formula  symmetry  case  method  remark  work function [eV]
cubic Al3Ti  -  (111) surface plane, film 9.1 angstroms in thickness  HSE06  doubtful  4.39
B6Nb2Sc  P6/mmm  (10-10) surface plane, film 13.9 angstroms in thickness  r2SCAN  -  4.92
Ir3Pt  P4/mmm  (110) surface plane, film 5.8 angstroms in thickness  r²SCAN+SOC  -  5.53
CrCuAl  P4/nmm  (001) surface, 8.4 Å film  r²SCAN+rVV10  -  4.89